DFT results

NaSi2N3 (Cmc2_1, No. 36), (1 1 0) slab, 4.8 Å thick; DFT (PBEsol); theoretical Eg^dir: 3.122 eV
rhombohedral CrCl3, 2D sheet, 1L; r²SCAN+rVV10; ionization energy: 7.4 eV
SiGeS4O12 (P-1); SevenNet-l3i5 (machine-learned potential); mean atomic volume: 14 Å^3/atom
ordered Ge0.125Si0.875 (R3, No. 146), neutral Si_Ge, in the silicon-rich limit, using a cell of 32 atoms; DFT (PBE); defect formation energy: 1.3 eV
PtNiSi2 (Pmc21); PET-OMat-S (machine-learned potential); mean atomic volume: 14 Å^3/atom
Ga2NAs (Cm), neutral N vacancy (site 1 of 4), 32-atom cell, from the pure elements; DFT (PBE); defect formation energy: 1.3 eV
Ge2STe (R3m), (11-20) surface, 4.0 Å film; DFT (PBEsol); mean nearest-neighbour distance: 2.519 Å; film thickness t from the outermost nuclear positions: 2.233 Å; shortest interatomic contact: 2.429 Å
Au3AsS3 (R3c, No. 161), Sb_As, substituted fraction x = 1/4; PET-OMat-S (machine-learned potential); ΔE_sub: -0.4 eV
ordered Sn0.5Ge0.5 (F-43m, No. 216); r2SCAN meta-GGA; bulk modulus K: 55 GPa
ordered Si0.5Ge0.375Sn0.125 (P3m1, No. 156), Pb_Sn, substituted fraction x = 1/4; MACE-MPA-0 (machine-learned potential); ΔE_sub: 0.7 eV
CsCl-type CsI (Pm-3m), (110) surface, 6.6 Å film; r2SCAN meta-GGA (remark: doubtful: it includes the strain energy of another functional's geometry); surface energy per unit area: 0.1 J/m2
Si, (0 0 1) slab, 13.6-Å-thick slab passivated with hydrogen; MACE-MPA-0 (machine-learned potential); γ (relative to bulk and molecular H2): 0.525 J/m2
NaBeAs (P63/mmc), (11-20) surface, 9.6 Å film; DFT (PBEsol); ionization energy: 4.6 eV
TlCl (Fm-3m, No. 225), neutral V_Cl, 32 atoms per supercell; DFT (PBE) (remark: doubtful); net spin magnetisation per cell: 0.479 μ_B; largest single-site spin moment (m_max): 0.020 μ_B
β-Ge3N4 (P63/m); PET-OMAD-S+D3(BJ) (machine-learned potential); E_form: -0.3 eV per atom [measured: Ge3N4 (phase not stated): formation enthalpy -15.7 kcal/mol (298 K)]
GaPO4 (I-4, No. 82), (1 0 0) slab, 9.9 Å thick; SevenNet-l3i5 (machine-learned potential); surface energy per unit area: 0.8 J/m2
pyrite-type AuSb2, neutral V_Sb, in the gold-rich limit, using a cell of 24 atoms; PET-OMat-S (machine-learned potential); defect formation energy: 0.8 eV
ordered Ga0.2Al0.8P (Cm, No. 8), neutral Cu_i, 30 atoms per supercell; DFT (PBE); maximum change in position of a host atom: 0.074 Å
Sc4CN3 (Pm-3m); MACE-MPA-0 (machine-learned potential); bulk modulus K: 171 GPa
HfZrCN (R3m, No. 160), S_C, substituted fraction x = 1/7; DFT (PBE); DOS within ~0.4 eV of EF: 0.243 states/eV per atom
KCd13 (Fm-3c, No. 226), In_Cd (12-fold site), substituted fraction x = 1/26; DFT (PBEsol); ΔE_sub: 0.3 eV
ordered Sn2.5Ge0.5C2 (R3m, No. 160), (11-20) slab, 3.7 Å thick; r²SCAN+D3(BJ)+SOC; electron affinity χ: 4.2 eV
B2 FeAl; DFT (PBEsol); net spin moment: 0.3 Bohr magnetons per atom
BiSbS3 (R3m), sheet, 3 layers; r²SCAN+D3(BJ) (remark: doubtful); ionization energy: 5.8 eV